amorphous mixed oxide of indium, gallium and zinc in the atomic proportions 2:1:3, O atom (neighbours Zn at 2.01 Å (which has 4 O), Zn at 2.04 Å (5 O), In at 2.12 Å (5 O), In at 2.15 Å (5 O); 2.12 Å from the defect) at an O vacancy (charge +2; the missing O was bonded to 1 In, 1 Ga and 2 Zn; nearest metals Zn at 1.8 Å, In at 2.1 Å, Zn at 2.5 Å, Ga at 2.7 Å and Zn at 3.1 Å) by LAK with a full core hole on r²SCAN geometries (remark: such values missed their lab check; a learned potential made the glass; includes a lasting rearrangement of the glass) => ΔE_onset (O K-edge XAS, relative to the same atom without the defect) 0.13 eV, centre-of-gravity shift of the O K-edge absorption spectrum with respect to the same atom in the defect-free cell 0.57 eV
c-In2O3, (V_In + Zn_In) complex, at In sites with 6 O neighbors (average 2.18 Å) and 6 O neighbors (average 2.19 Å), spin moment 2 μB in the 0 charge state and 1 μB in the -1 charge state by DD-r²SCAN (remark: the carrier changes its orbital on the way; the host also self-traps holes; from an extrapolated curve; such barriers missed their lab check, and real ones can be far lower) => classical barrier to hole trapping by the defect in charge state -1, from configuration-coordinate curves 0.05 eV, Marcus barrier for hole capture in charge state -1 0.03 eV
Si0.5Ge0.5(100), with OH on each dimer's Si and H on its Ge, on alternate sides of the row, band of the Ge-H stretch of GeH bonded to Ge and two Si (one mode per cell) at the reacting site after the step O-H* + SiMe3(NMe2) → O-SiMe3* + HNMe2, 1.2 nm² cell by GGA-PBEsol (remark: not checked against measurements; one random arrangement of the alloy; the product may have lower forms) => IR band intensity per simulation cell (electric field along the surface normal) 23 km/mol
Ag (space group #225), vacancy-mediated Ti diffusion, substituting for Ag, as a complex with a vacant Ag site by optB86b-vdW on r²SCAN geometries => m_Ti, lowest-energy state 0.66 μB
the gas-phase ion-pair formation e⁻ + Co(CO)(NO)(py) → Co(CO)(py)⁺ + NO⁻ + e⁻, py: pyridine by B2GP-PLYP-D3(BJ)//ωB97X-D3(BJ) (remark: not checked against measurements) => 0 K thermochemical threshold energy 6.27 eV
a free-standing (001) film of 6 cation layers cut from polar orthorhombic (Pca21) ZrO2, polar axis c, at +1.5% biaxial strain, bare, faces named by its polarization as cut by r²SCAN+rVV10 (remark: not checked against measurements; the film left that phase as it relaxed, and what it became depends on the search) => ⟨M–O⟩ bond length of 3-coordinated O at the negative polar (P⁻) termination 2.06 Å, mean Bader charge on O atoms coordinated to 3 cations on the negatively poled surface -1.29 e
amorphous oxide of Ga and Zn in the atomic ratio 5:1, Ga atom (bonded to 4 O and 1 H; to 4 O without the defect; 1.65 Å from the defect) at interstitial H (charge -1; as H on metal; nearest metals Ga at 1.6 Å, Ga at 1.6 Å, Ga at 2.9 Å, Ga at 3.0 Å and Ga at 3.3 Å) by HSE06 on r²SCAN geometries (remark: such values missed their lab check; a learned potential made the glass; usually not the lowest form at this charge) => ⁷¹Ga quadrupole coupling constant (C_Q) 19.5 MHz
adsorbate-free (111) surface of CoSi2 with Si/Co/Si as its top three atomic layers, Cl atom (bonded to Al, and to Si of the surface; one of 2 alike) of intact adsorbed AlMeCl2, adsorbate coverage of 0.91 per nm² by r²SCAN+rVV10 (remark: at best metastable, as a reacted form is lower) => Cl–Al bond length 2.33 Å, bond length between adsorbate Cl and surface Si 2.31 Å, height above the topmost non-hydrogen atom of the adsorbate-free surface 2.3 Å